With rev-vdW-DF2, we obtain for the band of the Si-O stretch of OH bonded to Hf and Si (one mode per cell) at the reacting site before the step O-HfCl3* + H2S → O-HfCl2(SH)* + HCl (earlier: HfCl4 binds at O-H and loses Cl as HCl) on alpha-cristobalite SiO2 (101) surface carrying 4.9 × 10¹⁴ single silanols/cm² (1.6 nm² cell) a mean length of the stretching bonds of 1.688 Å.